We ran PBEsol on a 2-atom Zn cluster on bare RuAl(110) (lowest heaped or upright form) and found that its minimum Zn–Zn distance within the cluster is 2.49 Å, its shortest interatomic distance to Ru in the surface is 2.48 Å, its overall charge state of the cluster from Bader charge analysis is 0.18 e, its Hirshfeld net spin population N↑ − N↓ of the cluster is 0.0 Bohr magnetons and its adhesion energy relative to the free cluster frozen in its supported geometry (positive = bound) is 2.49 eV. When an Zn cluster (n = 2) deposited on α-cristobalite SiO2(101) with 4.9 Q³ (single) silanols per nm² (lowest heaped or upright form) is calculated with r²SCAN+rVV10 (remark: the heaped form may be barely stable, or a saddle), the minimum Zn–Zn distance within the cluster is 2.95 Å, the shortest interatomic distance to O in the surface is 3.50 Å, the overall charge state of the cluster from Bader charge analysis is 0.05 e, the Hirshfeld net spin population N↑ − N↓ of the cluster is 0.0 Bohr magnetons and the adhesion energy relative to the free cluster frozen in its supported geometry (positive = bound) is 0.19 eV. We ran PBEsol on a cluster of 5 Zn atoms on the clean (100) surface of distorted cubic TaN (lowest heaped or upright form) (remark: a soft, vacancy-free slab, unlike the real crystal) and found that its minimum Zn–Zn distance within the cluster is 2.48 Å, its shortest interatomic distance to Ta in the surface is 2.74 Å, its overall charge state of the cluster from Bader charge analysis is -0.31 e, its Hirshfeld net spin population N↑ − N↓ of the cluster is 0.0 Bohr magnetons and its adhesion energy relative to the free cluster frozen in its supported geometry (positive = bound) is 3.96 eV. When cluster of 6 Zn atoms on Ti(0001) (lowest heaped or upright form) is calculated with PBEsol (remark: the program warned about an electronic state; the slab's magnetism may be an artefact), the minimum Zn–Zn distance within the cluster is 2.51 Å, the shortest interatomic distance to Ti in the surface is 2.59 Å, the Hirshfeld net spin population N↑ − N↓ of the cluster is 0.0 Bohr magnetons and the adhesion energy relative to the free cluster frozen in its supported geometry (positive = bound) is 9.42 eV.